First-principles data

## Ir(111) with 1/4 ML of substitutional Ru in the topmost layer
RPBE results
remark: the added element's arrangement is assumed
E_vac − EF: 5.24 eV

## clean (111) facet of Cu, trichloro(cyclopentadienyl)hafnium adsorbed, cell footprint 0.88 nm²
transition-state theory on rev-vdW-DF2//r2SCAN+rVV10 results
remark: this method missed its lab check on desorption
Arrhenius activation energy of molecular desorption at 250 °C: 0.56 eV
lg(k_des/s⁻¹), molecular desorption, T = 150 °C: 11.0
lg(k_des/s⁻¹), molecular desorption, T = 250 °C: 12.3

## a-InZnO (In:Zn = 1:3), O atom (bonded to 4 Zn; 3.55 Å from the defect) at interstitial H (charge +1; as a hydroxyl; nearest metals Zn at 2.3 Å, Zn at 2.4 Å, Zn at 2.5 Å, Zn at 2.6 Å and Zn at 2.7 Å)
HSE06 on r2SCAN geometries results
remark: such values missed their lab check; a learned potential made the glass
NQCC C_Q for ¹⁷O: 2.23 MHz

## the sixth intermediate in the aqueous cleavage of the Si-N bond of Si(NH2)2(OH)-N(SiH3)2 (a cluster model of silicon nitride) by water (helped by H3PO4), 3 further explicit waters, etchant at 1 mol/L, associative path; at this point: adduct
ωB97M-V/SMD//B3LYP-D4 results
Si–N(leaving group) Wiberg bond index: 0.62
IAO net charge q(Si) of the central atom: 1.75 e
q_IAO(leaving N): -1.33 e